DFT results

* RuIr (11-20) surface (R-3m), slab thickness = 4.1 Å: PET-OMAD-S (machine-learned potential) γ_surf 3.25 J/m2
* 3R-molybdenum disulfide, two-dimensional (2D) nanosheet, number of layers: 1: LDA CBM depth below vacuum 4.22 eV; vs expt.: MoS2 (P63/mmc): electron affinity 4 eV
* Bi4Sb4Se3S3Te6 (Pm): PBE+D3(BJ) average nearest-neighbor distance around S (CN = 3) 2.890 Å, average nearest-neighbor distance around Se (CN = 3) 2.949 Å
* indium bismuthide (InBi) (F-43m), (110) surface, slab thickness = 14.5 Å: PBEsol (remark: doubtful: it includes the strain energy of another functional's geometry) γ_surf 0.33 J/m2
* Fe2CoNi (P4/mmm): PBEsol enthalpy of formation 0.03 eV atom⁻¹
* TaMoCN (P-6m2), (11-20) surface, 10.8 Å film: PBE (remark: doubtful: it includes the strain energy of another functional's geometry) γ_surf 1.29 J/m2
* Fe3CoPtNi (P4mm), Al substituting for Fe (next to 4 Co, 4 Fe and 4 Pt), 16.7% Al: r2SCAN mean density of states in a window of roughly ±0.4 eV centred on EF 0.619 states/eV per atom, spin polarisation in the vicinity of the Fermi level -57.19 %, total spin magnetic moment of the cell 20.8 μ_B, largest local magnetic moment (spin contribution) 3.211 μ_B
* LiNbO3-type magnesium metasilicate, neutral silicon vacancy (V_{Si}), 40 atoms per supercell: PBEsol+D3(BJ) calculated widest gap in the density of states around EF 5.254 eV, calculated gap between the highest occupied and lowest unoccupied levels 0.000 eV; vs expt.: undoped MgSiO3 (enstatite, Pbca): band gap 8.8 eV (300 K, normal-incidence specular reflectance)
* HfIrSi2 (Pmn2_1): PBE a 4.038 Å, b 5.772 Å, lattice parameter c 5.283 Å
* NaLiTaNbO6 (R3): HSE06@PBE calculated Eg 5.05 eV
* Al5P3As2 (Imm2): r2SCAN mean atomic volume 21.4 Å³ per atom
* Co4HfZrSi4 (Cmmm): LDA enthalpy of formation -0.90 eV atom⁻¹
* YGa2AlN4 (P2/m): PBE average nearest-neighbor distance around Ga (CN = 6) 2.209 Å
* BeZnGe2As2P2 (C2): PET-MAD-S 1.6 (machine-learned potential) mean atomic volume 20.0 Å³ per atom
* ordered SnSe1.25S0.75 (Cm), two-dimensional (2D) nanosheet, 3 ML: r2SCAN+D3(BJ)-ATM (remark: doubtful) reciprocal of the direction-averaged inverse hole effective mass 0.428 m_e
* 2H-SnS2 (P-3m1), sheet, 2 layers: r2SCAN+D3(BJ)-ATM calculated Eg 1.92 eV; vs expt.: SnS2 (P-3m1): band gap 2.27 eV (monolayer)